Crystal  Symmetry  System  Method  Remark  Result
rutile tin dioxide  P4₂/mnm  Sn-site vanadium, ground-state structure at each charge state q  HSE06  not checked against measurements  ΔV_rel (q = +1, EF = EV) -7.9 Å³; V_rel (q = +1, EF = CBM) 0.9 Å³; change in formation energy per unit tensile biaxial strain in the (001) plane for charge state +1 with the Fermi level at the valence band maximum 93 meV/%; formation energy strain slope, uniaxial tension ∥ [100], q = +1, EF − E_VBM = 0 19 meV/%
amorphous In-Ga-O with In:Ga = 1:2  -  O atom (bonded to 3 Ga at 1.79 to 1.93 Å), pristine, quenched model 4  r²SCAN  such values missed their lab check; a learned potential made the glass; the sign means little, as η is near 1  ¹⁷O quadrupolar coupling constant C_Q 4.57 MHz; EFG asymmetry parameter η 0.93
wurtzite gallium nitride  -  pair made of Ga-site Mn and a N vacancy defect, charge +2, spin 3/2, about Cs symmetry, nucleus: Ga with 4 N at 1.93 to 1.98 Å, 3.08 Å from the atom with the most spin, mean of 2 alike  r2SCAN on HSE06 geometries  may be spin-contaminated  ⁶⁹Ga quadrupole coupling constant 10.6 MHz; site spin magnetisation (Voronoi-cell integration) 0.009 electrons
gas-phase abstraction Rh(EtCp)(chd) + Br → Rh(cyclo[CH2CHCHCHCHCH])(EtCp) + HBr  -  chd: 1,3-cyclohexadiene  ωB97M-V//ωB97X-D3(BJ)  -  Eckart-barrier tunneling enhancement factor at the highest saddle point at 100 °C 1; Eckart-barrier tunneling enhancement factor at the highest saddle point at 200 °C 1; Eckart-barrier tunneling enhancement factor at the highest saddle point at 300 °C 1; Eckart-barrier tunneling enhancement factor at the highest saddle point at 400 °C 1